We ran transition-state theory on ωB97M-V//PBE0-D3(BJ) on the gas-phase reaction MoCl5 + NH3 → MoCl4(NH2) + HCl (remark: not checked against measurements; the barrier from the reactants' complex may be much higher) and found that its log10(k′/s⁻¹), with k′ the pseudo-first-order rate constant at 100 Pa co-reactant and 200 °C is -0.1, its log10(k′/s⁻¹), with k′ the pseudo-first-order rate constant at 100 Pa co-reactant and 300 °C is 0.3 and its log10(k′/s⁻¹), with k′ the pseudo-first-order rate constant at 100 Pa co-reactant and 400 °C is 0.6.
When the gas-phase reaction ZrMe(NMe2)3 → ZrMe(NMe2)2 + NMe2 is calculated with ωB97M-V//PBE0-D3(BJ) (remark: not checked against measurements), the bond strength as the dissociation enthalpy at T = 298 K is 380.0 kJ/mol, the reaction Gibbs free energy at 298 K and 1 bar is 320 kJ/mol, the reaction Gibbs free energy at 500 K and 1 bar is 279 kJ/mol and the reaction Gibbs free energy at 700 K and 1 bar is 238 kJ/mol.
When a single gas-phase pair of neutral Mn and Sb atoms (Φ = V/V_C, with V_C the bare-nucleus Coulomb repulsion, lowest electronic state found) is calculated with scalar-relativistic r²SCAN (remark: not checked against measurements), the Coulomb screening function at an internuclear distance of 0.7 Å is 0.0239, the Coulomb screening function at an internuclear distance of 0.8 Å is 0.0169, the Coulomb screening function at an internuclear distance of 0.9 Å is 0.0123, the Coulomb screening function at an internuclear distance of 1 Å is 0.00896, the Coulomb screening function at an internuclear distance of 1.1 Å is 0.00646 and the Coulomb screening function at an internuclear distance of 1.2 Å is 0.00458.
We ran HSE06-D3(BJ)//r²SCAN+rVV10 on the reaction In(PMe3)* + 3 F* → In vacancy + InF3(PMe3)(g) at a top In atom (originally bonded to 3 O and 3 F) on fluorinated In2O3(111) surface of the bixbyite phase at a F coverage of 3.4 nm⁻² (lateral cell area of 1.78 nm²) (remark: not checked against measurements; a state may be metastable) and found that its energy required for desorption of the etch product is 5.87 eV.
When initially bare Ge(100), with buckled dimers (p(2×2)), after adsorbing 3.1 H per nm² (1.28 nm² cell) is calculated with r²SCAN+rVV10, the avg. Bader partial charge, added H on 1 Ge is -0.30 e and the mean H-Ge bond distance for added H coordinated to 1 Ge is 1.539 Å.
We ran ωB97M-V//r²SCAN+rVV10 on the reaction O-H* + O-SiH3* → (O)2SiH2* + H2 (later ligand exchange; following O-H* + SiH3(NiPr2) → O-SiH3* + HNiPr2; the grafted Si is bonded to one O of the surface) on hydroxylated α-Al2O3(0001), with 15.3 bridging OH per nm² (1.37 nm² cell) (remark: not checked against measurements) and found that its reaction energy with products at infinite separation is -0.26 eV, its reaction energy, final state = products on the surface before desorption is -0.35 eV and its desorption energy E_des (gaseous product) is 0.09 eV.
When thermal ALD of RuAl on Al-terminated RuAl(100) from Ru(acac)3, then Al(CH3CH(CH2)CH3)3 (doses: 10 Pa for 2 s then 100 Pa for 10 s, with 5 s purges, acac: acetylacetonate) is calculated with a mean-field microkinetic model on r²SCAN+rVV10//rev-vdW-DF2 (worse than guessing on published processes) (remark: this model missed its lab check; the model has no sink for the precursor's carbon, so any that stays limits growth; saturation is unsure, as dense layers rebuild the surface; the cycles deposit an excess of the co-reactant's metal, off the film's composition, with solid Al2O3 favoured; the amount may depend on the film's assumed reach; the co-reactant alone keeps depositing its own metal), the net Al growth per cycle at 200 °C is 640 atoms/nm² and the net Ru growth per cycle at 200 °C is 3.6 atoms/nm².
When a Hf atom (in ClHHfO; bonded to O and Cl, and to 2 O of the surface) of the adsorbed product of the step (O)2HfCl2* + H2O → (O)2HfCl(OH)* + HCl (earlier: HfCl4 binds at O-H and loses Cl as HCl, then the grafted group loses Cl as HCl to another O-H) on hydroxylated m-HfO2(-111) with terminal and bridging OH coverages of 2.3 and 2.3 nm⁻² (at a coverage of 0.76/nm²) is calculated with HSE06 ΔSCF on r²SCAN+rVV10 geometries (remark: not checked against measurements; the product may have lower forms; less sure for a transition metal in a compound), the Hf 4f7/2 XPS peak shift in binding energy, referenced to Hf with 4 bonded Cl neighbours in HfCl4 vapour is -2.49 eV.
We ran harmonic transition-state theory on r²SCAN+rVV10//rev-vdW-DF2 on the Co(CH2CHCH2)(CO)2* fragmentation step giving Co(CO)2* + CH2CHCH2* on a CoAl(110) slab with an Al/Co mixed termination (remark: the same calculation in rev-vdW-DF2 missed its lab check on barriers; the energy of spin polarization is rev-vdW-DF2's; no saddle was found on the path; the slab's lower magnetic state isn't used) and found that its log10(k_1/s⁻¹), forward step, T = 200 °C is 4.1, its log10(k_1/s⁻¹), forward step, T = 300 °C is 5.8, its log10(k_1/s⁻¹), forward step, T = 400 °C is 7.0 and its log10 of the backward rate constant in site⁻¹ s⁻¹ at 300 °C and unit coverages is 5.1.
When the NbCl4 + SiH3Cl abstraction channel of the gas-phase NbCl5 + SiH3 reaction is calculated with ωB97X-D3(BJ), the change in entropy from reactants to products at 298 K and 1 bar is 19.3 J/(mol K) and the zero-point vibrational energy contribution to the heat of reaction is 8.5 kJ/mol.
We ran PBEsol on r²SCAN geometries on the extrinsic (extra-plane) stacking fault on (0001) in boron nitride (space group P6_3mc) (remark: not checked against measurements) and found that its planar fault energy is -307 mJ/m².
We ran PBE0-D3(BJ)//ωB97X-D3(BJ) on gaseous CoF2Cl (name: chlorodifluorocobalt) (remark: not checked against measurements) and found that its VIE is 12.07 eV, its electron affinity (vertical) is 3.53 eV and its EA (adiabatic) is 3.89 eV.
We ran r²SCAN on r²SCAN+rVV10 geometries on a surface O atom (bonded to 2 Ru, and to Hf of the adsorbate; 0.5 Å above the adsorbate-free surface's top heavy atom) beside intact adsorbed HfI4 on Ru(0001) with one hcp-bound O atom per four top-layer Ru atoms (2×2 periodicity) (at a coverage of 0.99/nm²) (remark: partly dissociated, with a bond stretched by over 18%; a bond of the surface opens) and found that its Bader charge on O in the ground state is -1.05 e and its Q_Bader of O (final state, incl. core-hole charge) is -0.72 e.
When the gas-phase dissociation TaCl4(acac)⁺ → TaCl4 + acac⁺ (rearranged) (acac: acetylacetonato) is calculated with ωB97M-V//ωB97X-D3(BJ) (remark: not checked against measurements), the dissociation energy (T = 0 K) is 3.59 eV.
We ran rev-vdW-DF2//r²SCAN+rVV10 on F2 adsorbed on α-cristobalite SiO2(101) with 4.9 Si-CH3 per nm² (coverage 0.61 per nm², reacted: split into CH3F (with CH3 from the surface, unbound) and F (on Si), 1 F-F bond opened) (remark: not checked against measurements; other products may be lower) and found that its adsorption energy with surface reaction, referenced to the gas-phase molecule (exothermic negative) is -6.13 eV.
When the formation of the [PtCl2(OH)(H2O)]⁻ anion by H⁺ release from aqueous [PtCl2(H2O)2] is calculated with PBE0-D3(BJ)/SMD//B3LYP-D4 with no outer waters and a literature proton hydration energy (remark: the same calculation in ωB97M-V/SMD missed its lab check; the method's mean absolute error on like measurements is 4.1 log units), the pK_a at 25 °C is 5.7.